Computed values

formula	space group	case	measured	functional	computed band gap [eV]
Mo2NbN3	P-6	on the lattice of Ta2NbN3	-	LAK	0.00
orthorhombic ordered Ge0.3Si0.7	#44	-	Ge0.3Si0.7 (alloy, amorphous): optical gap = 1.55 eV (film, hydrogenated (a-Si1-xGex:H), glow discharge)	PBEsol0	1.58
orthorhombic VReS3Te	#31	-	-	PBE+D3(BJ)	0.27
Mn3Fe3Ga2	C2/m	+2.4% biaxial strain in the (010) plane	-	PBEsol	0.00
monoclinic ordered MoS0.25Se1.75	#6	-	-	rVV10	0.76
tetragonal ordered Cs0.6K0.4Cl	#123	lattice fixed to that of Cs3Rb2Cl5	-	LDA	4.28
trigonal SnVSe4	#164	FM ordering	-	LDA	0.00
monoclinic CrNaTeS4	#10	-	-	PBE	0.55
tetragonal Hf2GaLiO6	#123	-	-	PBE	0.00
wurtzite InSb	P63mc	-0.8% uniaxial strain along [1-100]	unstrained InSb (cubic, F-43m): band gap = 0.18 eV (300 K)	r2SCAN+rVV10	0.00
monoclinic ordered Ge0.25Si0.75O2	#12	under biaxial strain of +2% in the (100) plane, other dimensions fixed	-	HSE06@PBE	5.28
monoclinic HfSi3O8	#10	-	-	r2SCAN	2.38